MS0 run on Y6RuI10 (space group P-1), neutral oxygen interstitial (O_{i}), 34-atom cell, from the pure elements (remark: doubtful: it includes the strain energy of another functional's geometry) finished: energy of formation = -5.1 eV
DFT-PBEsol run on CuAl7 (space group P1), neutral aluminum-site vacancy (V_{Al}) (next to 10 Al and 2 Cu), 32-atom cell, Al-rich finished: energy of formation = 0.8 eV
r²SCAN+rVV10 run on CoCu2Al2 (space group I4mm), nickel on the cobalt site (Ni_{Co}), 1 in 5 (remark: doubtful: it includes the strain energy of another functional's geometry) finished: substitutional energy = -0.6 eV
DFT-PBEsol run on L12 TaCo3 (space group Pm-3m), beryllium on the cobalt site (Be_{Co}), 16.7% Be finished: N(E) within ~0.4 eV of E_F = 0.598 states/eV per atom
evGW0@PBEsol run on Zn5Te2SSe2 (space group P1) finished: computed E_gap = 2.5 eV
r²SCAN+D3(BJ)-ATM run on YGaF6 (001) surface (space group Fm-3m), 12.2 Å film finished: E_surf = 0.8 J/m^2
DFT (r2SCAN) run on In5AsSb4 (space group R-3m), (11-20) surface, 4.2 Å film finished: WF = 4.6 eV
hybrid DFT (HSE06) run on TaCrAlC, (10-10) film, about 8 Å thick (on the ordered crystal's own axes) finished: computed E_gap = 0.0 eV
r²SCAN+D3(BJ)-ATM run on LaScIn (space group P4/nmm) finished: N(E) within ~0.4 eV of E_F = 1.115 states/eV per atom
mBEEF run on CaFeC (101) surface (space group P4/nmm), 12.6 Å film (remark: doubtful: it includes the strain energy of another functional's geometry) finished: E_surf = 1.3 J/m^2
DFT (r2SCAN) run on V2WMo2 (0001) surface (space group R-3m), 8.9 Å film finished: E_surf = 3.3 J/m^2
hybrid DFT (HSE06) run on Zn6S2Te3Se (space group P1) finished: computed E_gap = 2.2 eV
DFT-PBEsol run on CaNi6As4 (space group P-6m2) finished: N(E) within ~0.4 eV of E_F = 0.590 states/eV per atom
hybrid DFT (HSE06) run on MgZrRh (100) surface (space group P4/nmm), 13.0 Å film finished: computed E_gap = 0.0 eV
hybrid DFT (HSE06) run on Ruddlesden-Popper Ba2SnO4 (space group I4/mmm), Zr substituting for Sn, 1 in 5 finished: computed largest energy gap near the Fermi level = 4.790 eV, computed energy separation between the highest filled and lowest empty states = 4.790 eV
DFT (r2SCAN) run on Te4O9 (space group R-3) finished: computed largest energy gap near the Fermi level = 2.787 eV, computed energy separation between the highest filled and lowest empty states = 2.787 eV